r2SCAN meta-GGA gives a vanadium atom occupying a Hf lattice site in polar orthorhombic HfO2 (Pca21, orthorhombic) a local magnetic moment on the V atom in charge state -2, within its PAW sphere of 2.57 μB.
r2SCAN meta-GGA gives a vanadium atom occupying a Si lattice site in beta-Si3N4 (P63/m, hexagonal) a local magnetic moment on the V atom in charge state -2, within its PAW sphere of 2.35 μB.